Computed values

r²SCAN+rVV10 gives monoclinic MoBi2O6 (No. 4) an exfoliation energy of 42.7 meV/Å² and an exfoliation energy without the dispersion term of 25.5 meV/Å². r²SCAN+U+rVV10 gives triclinic copper(II) sulfate (No. 2) an exfoliation energy of 17.3 meV/Å². r²SCAN+rVV10 gives triclinic V5La4Pb6Sr2S22 (No. 2) (orbitals: La Pb S Sr V) an exfoliation energy of 33.8 meV/Å², a share of La s at the top of a free layer's filled states of 0.00 %, a share of La d at the top of a free layer's filled states of 2 %, a share of La f at the top of a free layer's filled states of 0.00 %, a share of Pb s at the top of a free layer's filled states of 17 % and a share of Pb p at the top of a free layer's filled states of 6 %. r²SCAN+U+rVV10 predicts that trigonal Co4Te2O9 (No. 147) has an exfoliation energy of 20.4 meV/Å². r²SCAN+rVV10 gives monoclinic Mg10C9N18BrCl (No. 10) an exfoliation energy of 15.9 meV/Å². r²SCAN+D4 predicts that tetragonal gold(III) phosphate (No. 85) has an exfoliation energy of 14.1 meV/Å² and an exfoliation energy without the dispersion term of 2.3 meV/Å². r²SCAN+D4 predicts that tellurite (tellurium dioxide) has an exfoliation energy of 25.1 meV/Å² and an exfoliation energy without the dispersion term of 12.6 meV/Å². r²SCAN+D3 predicts that orthorhombic Ti20S21 (No. 25) has an exfoliation energy of 44.9 meV/Å² and an exfoliation energy without the dispersion term of 9.6 meV/Å². r²SCAN+D4 gives orthorhombic boron nitride (No. 42) an exfoliation energy of 20.4 meV/Å² and an exfoliation energy without the dispersion term of 6.1 meV/Å². r²SCAN+rVV10 gives beta-tin monoselenide an exfoliation energy of 31.2 meV/Å² and an exfoliation energy without the dispersion term of 14.0 meV/Å². r²SCAN+rVV10 predicts that orthorhombic In2Se7 (No. 19) has an exfoliation energy of 19.7 meV/Å². r²SCAN+D4 gives HfPo2 (P-3m1) an exfoliation energy of 15.6 meV/Å². r²SCAN+rVV10 predicts that trigonal magnesium bismuthate (No. 162) has an exfoliation energy of 26.8 meV/Å². r²SCAN+U+rVV10 predicts that triclinic TcTi3AlCo8Si16O51 (No. 1) has an exfoliation energy of 5.3 meV/Å². vdW-DF3-opt2 predicts that monoclinic ReW2TaS8 (No. 8) has an exfoliation energy of 23.8 meV/Å². r²SCAN+rVV10 predicts that rhombohedral ScSbO3 (No. 148) has an exfoliation energy of 14.3 meV/Å².